| Crystal | Symmetry | System | Theory | Remark | Result |
|---|---|---|---|---|---|
| monoclinic Sc$_3$AsS$_2$ | C2/m | - | DFT-PBEsol | - | electronic density of states near the Fermi level (within about 0.4 eV) 0.428 states/eV per atom; arithmetic mean of the Voigt and Reuss shear moduli 61.50 GPa; E$_{Hill}$ 153.7 GPa; Poisson's ratio (Hill) 0.250; longitudinal sound velocity v$_l$ (polycrystalline) 6.614 km/s; v$_t$ (polycrystal) 3.819 km/s |
| cubic Ca$_3$Cu$_4$Ga$_4$ | I$\bar{4}$3m | Pt$_{Cu}$ defect, sublattice concentration 1/16 | r²SCAN-L | - | electronic density of states near the Fermi level (within about 0.4 eV) 0.456 states/eV per atom |
| monoclinic TiPd$_2$Au$_4$ | C2/m | - | DFT-r2SCAN | - | electronic density of states near the Fermi level (within about 0.4 eV) 0.476 states/eV per atom |
| cubic TiCo | Pm$\bar{3}$m | Mn$_{Ti}$ defect, sublattice concentration 1/16 | DFT-PBEsol | - | electronic density of states near the Fermi level (within about 0.4 eV) 1.092 states/eV per atom; spin polarisation in the vicinity of the Fermi level 10.10 %; net magnetic moment of the simulation cell (spin only) 15.09 μB; maximum atom-resolved spin moment 3.216 μB |
| MgAuCu2 | P4/mmm | - | DFT-HSE06 | - | electronic density of states near the Fermi level (within about 0.4 eV) 0.252 states/eV per atom |
| orthorhombic Ta$_2$MoN$_3$ | Pmc2$_1$ | neutral V$_{N}$ defect (next to 5 Ta), periodic cell with 24 atoms | r²SCAN+SOC | - | electronic density of states near the Fermi level (within about 0.4 eV) 0.487 states/eV per atom |
| ScAg5 | P4/mmm | - | DFT-r2SCAN | - | electronic density of states near the Fermi level (within about 0.4 eV) 0.413 states/eV per atom |
| cubic HfPdZn$_2$ | F$\bar{4}$3m | neutral V$_{Zn}$ defect (next to 4 Hf and 4 Zn), periodic cell with 32 atoms | LAK | - | electronic density of states near the Fermi level (within about 0.4 eV) 0.428 states/eV per atom |
| tetragonal TaMoIr$_2$ | P4/mmm | - | r²SCAN+SOC | - | electronic density of states near the Fermi level (within about 0.4 eV) 0.734 states/eV per atom |
| TaS$_2$ (tantalum disulfide) | - | Br$_{S}$ defect in a sheet, sublattice concentration 1/24 | DFT-r2SCAN | - | electronic density of states near the Fermi level (within about 0.4 eV) 0.318 states/eV per atom |
| monoclinic Mg$_5$Au$_6$Ga | C2/m | neutral Mg$_{Au}$ defect (next to 6 Au, 1 Ga and 7 Mg), periodic cell with 24 atoms | WC | doubtful | electronic density of states near the Fermi level (within about 0.4 eV) 0.322 states/eV per atom |
| CaPd2In7 | I4/mmm | - | DFT-HSE06 | - | electronic density of states near the Fermi level (within about 0.4 eV) 0.310 states/eV per atom |
| trigonal TiHf$_4$NbC$_6$ | P3m1 | Zr$_{Hf}$ defect (site 1 of 4), sublattice concentration 1/16 | r²SCAN+SOC | - | electronic density of states near the Fermi level (within about 0.4 eV) 0.191 states/eV per atom |
| rhombohedral PtNi$_6$ | R$\bar{3}$ | - | N12 | - | electronic density of states near the Fermi level (within about 0.4 eV) 1.561 states/eV per atom; spin polarisation in the vicinity of the Fermi level -55.35 %; maximum atom-resolved spin moment 0.593 μB |
| tetragonal Hf$_5$Zr$_2$C$_7$ | I4/mmm | - | DFT-PBEsol | - | electronic density of states near the Fermi level (within about 0.4 eV) 0.151 states/eV per atom; arithmetic mean of the Voigt and Reuss shear moduli 184.6 GPa; E$_{Hill}$ 442.7 GPa; elastic stiffness constant C$_{11}$ 484.4 GPa; elastic stiffness constant C$_{12}$ 145.6 GPa; elastic stiffness constant C$_{13}$ 105.5 GPa |
| Ga6AlSn | P4/mmm | neutral Ga vacancy (next to 4 Al and 8 Ga), 32-atom cell | DFT-PBEsol | doubtful | electronic density of states near the Fermi level (within about 0.4 eV) 0.477 states/eV per atom |
| tetragonal BaZn$_2$GeSi | I4mm | neutral V$_{Ge}$ defect, periodic cell with 25 atoms | DFT-HSE06 | - | electronic density of states near the Fermi level (within about 0.4 eV) 0.198 states/eV per atom |
| orthorhombic Mg$_2$YAg | Cmcm | Hf$_{Y}$ defect, sublattice concentration 1/8 | optB88-vdW | - | electronic density of states near the Fermi level (within about 0.4 eV) 0.621 states/eV per atom |
| tetragonal CrRhPt$_{14}$ | P4/mmm | neutral V$_{Pt}$ defect (site 2 of 5), periodic cell with 32 atoms | DFT-r2SCAN | doubtful | electronic density of states near the Fermi level (within about 0.4 eV) 1.256 states/eV per atom; spin polarisation in the vicinity of the Fermi level 16.61 %; net magnetic moment of the simulation cell (spin only) 1.675 μB; maximum atom-resolved spin moment 3.226 μB |
| monoclinic TaSnPt$_2$Se$_8$ | Pm | neutral Ta$_{i}$ defect, periodic cell with 24 atoms | DFT-r2SCAN | - | electronic density of states near the Fermi level (within about 0.4 eV) 0.328 states/eV per atom |
| PrO | Fm-3m | La substituting for Pr, 1 in 16 | DFT-PBEsol | - | electronic density of states near the Fermi level (within about 0.4 eV) 2.858 states/eV per atom; spin polarisation in the vicinity of the Fermi level 81.13 %; net magnetic moment of the simulation cell (spin only) 32.8 μB; maximum atom-resolved spin moment 1.901 μB |
| tetragonal TiCo$_6$Al | P4/mmm | - | DFT-PBEsol | - | electronic density of states near the Fermi level (within about 0.4 eV) 1.315 states/eV per atom; spin polarisation in the vicinity of the Fermi level -56.16 %; maximum atom-resolved spin moment 1.377 μB |
| hexagonal MnIr$_3$ | P6$_3$/mmc | - | DFT-r2SCAN | not the ground state | electronic density of states near the Fermi level (within about 0.4 eV) 1.027 states/eV per atom; spin polarisation in the vicinity of the Fermi level 46.38 %; arithmetic mean of the Voigt and Reuss shear moduli 121.8 GPa; E$_{Hill}$ 314.9 GPa; elastic stiffness constant C$_{11}$ 427.6 GPa; elastic stiffness constant C$_{12}$ 131.2 GPa |
| MoSi2-type Cr$_2$Al | - | W$_{Cr}$ defect, sublattice concentration 1/18 | optB88-vdW | - | electronic density of states near the Fermi level (within about 0.4 eV) 0.786 states/eV per atom |